Simulation summary

Compound & System & Functional & Remark & Result \\
\hline
c-BN & point defect $\mathrm{Ni_{B}}$ & DD-RSH-CAM & - & closest nickel–nitrogen distance, charge state -2 1.83 Å; Ni off-site displacement, q = -2 0.02 Å \\
clean (0001) surface of ruthenium & C atom (in C4H10AlO; bonded to H, O and 2 C) of reacted AlMe2(OiPr) (split into C4H10AlO (on Ru) and CH3 (on Ru)), adsorption density 0.99 nm⁻² & r²SCAN on r²SCAN+rVV10 geometries & other products may be lower & ground-state Bader charge of C 0.54 e; final-state Bader charge of C, including the core-hole charge -0.56 e; Bader electrons gained by the adsorbate upon core-hole creation (overestimates the charge transfer) 0.54 \\
hydrogenated amorphous silicon carbide (SiC:H) with 42% H (modelled as Si40C44H60) & reaction Si-Si + H2 → Si-H + H-Si of one molecule with one Si-Si bond, at one 2.4 Å bond picked for a low transition state, with the attacked Si bonded to 3 C and 1 Si, and the leaving Si to 3 C and 1 Si at angles of 96°, 101° and 118° to the bond, before the molecule comes & r²SCAN+rVV10 & the glass is a bond-switching model & Bader atomic charge Q of the attacked silicon centre 2.12 e; AIM charge on the departing silicon atom 2.00 e \\
hydroxylated m-HfO$_{2}$(-111) (2.3 terminal OH and 2.3 μ-OH per nm²) & band of the antisymmetric Hf-O stretch of O bonded to two Hf (mixed with the skeletal bend at Hf bonded to seven O; one mode per cell) at the reacting site before the step (O)2HfCl2* + H2O → (O)2HfCl(OH)* + HCl (earlier: HfCl4 binds at O-H and loses Cl as HCl, then the grafted group loses Cl as HCl to another O-H), in-plane cell area of 1.3 nm² & r²SCAN+rVV10 & such values missed their lab check in r2SCAN+rVV10 & harmonic vibrational wavenumber ν̃ 768 1/cm; harmonic vibrational frequency upon H-to-D isotopic substitution 768 1/cm \\
gaseous SnMeBr3 & name: tribromo(methyl)tin & ωB97M-V//ωB97X-D3(BJ) & - & cation relaxation energy (E$_{relaxed}$ − E$_{neutral}$ geometry) -0.83 eV; E(anion//anion) − E(anion//neutral) -1.33 eV \\
Al(CH3) adsorbed on Al-terminated γ-TiAl(110) & - & rev-vdW-DF2 & - & minimum adsorbate–surface Al–Ti distance 2.58 Å; shortest aluminum-aluminum bond from adsorbate to surface 2.84 Å; d_Al–C of the adsorbed species 1.97 Å; d_C–H of the adsorbed species 1.10 Å \\
surface step CCHCHCHCO* + O* → CCHCCHCO* + OH* on the (0001) face of cobalt & - & RPBE//rev-vdW-DF2 & not checked against measurements & ΔE$_{rxn}$ (species adsorbed separately) 0.42 eV \\
bare copper(111) & reaction [C6H6N]* + HfCp(NMe2)3 → NMe2* + [C6H6N]Hf(C5H5)(NMe2)2 (HfCp(NMe2)3 = (cyclopentadienyl)tris(dimethylamido)hafnium) at a full inhibitor layer of aniline (bound by aniline → C6H6N* + ½ H2; 5.4 per nm²), A = 1.48 nm² per cell & optB88-vdW//r²SCAN+rVV10 & not checked against measurements; a surface atom is drawn up, over an unknown barrier; an inhibitor lifts off the surface, over an unknown barrier; from a constrained structure, not a true saddle & TS energy relative to separated reactants 1.78 eV; barrier height measured from the adsorbed state 2.57 eV \\
clean Ge(111)-(2×2) with adatoms & reaction SiHCl3(g) → SiHCl2* + Cl* (dissociative adsorption; SiHCl2 goes to the Ge adatom and Cl to the Ge rest atom) at an adatom and the nearest rest atom (bare Ge and bare Ge), A = 1.66 nm² per surface cell & transition-state theory on HSE06-D3(BJ)//r²SCAN+rVV10 & r2SCAN+rVV10 missed its lab check on barriers & lg(r/s⁻¹) per free surface site, gas → TS, 1 Torr, 300 °C -5.7; lg(r/s⁻¹) per free surface site, gas → TS, 1 Torr, 400 °C -4.6; lg(r/s⁻¹) per free surface site, gas → TS, 1 Torr, 500 °C -3.7; log10 k (s⁻¹) for barrier crossing from the adsorbed state, 300 °C 0.2; log10 k (s⁻¹) for barrier crossing from the adsorbed state, 400 °C 1.9; log10 k (s⁻¹) for barrier crossing from the adsorbed state, 500 °C 3.3 \\
the reaction Ta(CH3O)5* → Ta(CH3O)4* + CH3O* on Al-terminated Al3Ta(110) precovered with 17.2 Al per nm² & 1.86 nm² cell & optB88-vdW//rev-vdW-DF2 & the same calculation in rev-vdW-DF2 missed its lab check on clean surfaces' barriers; the barrier may be too high, as the path starts above the reactants' lowest state & activation energy from the adsorbed reactant 0.78 eV; energy of the activated complex relative to the reactant in the gas phase -1.55 eV \\
unsupported 8-cation-layer Hf$_{0.5}$Zr$_{0.5}$O$_{2}$ (112) slab cleaved from the tetragonal P42/nmc phase & cations ordered in alternating Hf and Zr planes, 3 HF added to each face of the 37 Å² surface cell, Miller indices for a 3.6 × 3.6 × 5.2 Å cell & r²SCAN+rVV10 & not checked against measurements; it may have no barrier to the lower form; only metastable & mean cation Bader charge Q$_{B}$ in cation layer 1 from the surface, averaged over the upper and lower faces 2.73 e; mean cation Bader charge Q$_{B}$ in cation layer 2 from the surface, averaged over the upper and lower faces 2.67 e; mean cation Bader charge Q$_{B}$ in cation layer 3 from the surface, averaged over the upper and lower faces 2.68 e; mean cation Bader charge Q$_{B}$ in cation layer 4 from the surface, averaged over the upper and lower faces 2.68 e \\
amorphous SiO$_{2}$ surface with an OH density of 4.1 nm⁻² & reaction O-H* + MoO2Cl2 → O-MoO2Cl* + HCl at a full inhibitor layer of 1,2,4-triazole (bound by triazole + OH* → C2H2N3* + H2O; 3.4 per nm²), 1.45 nm² supercell, gas pressure 10 Pa & transition-state theory on rev-vdW-DF2//r²SCAN+rVV10 & not checked against measurements; one patch of a glass that a learned potential made; the slab has a lower form; with estimated vibrations & lg(r$_{net}$ / s⁻¹) per site, competing pathways excluded, T = 250 °C -16.2; lg(r$_{net}$ / s⁻¹) per site, competing pathways excluded, T = 400 °C -12.7; lg(r$_{net}$ / s⁻¹) per site, competing pathways excluded, T = 550 °C -10.4 \\